Simulation summary

With HSE06 hybrid DFT, we obtain for ScW (space group P4/nmm) (on the lattice of TiW) a calculated electronic band gap of 0.00 eV.

With HSE06 hybrid DFT, we obtain for Hf2GaPb3 (space group P-4m2) (at 3 GPa) a D(E) averaged from about 0.2 eV below to about 0.2 eV above EF of 0.556 states/eV per atom.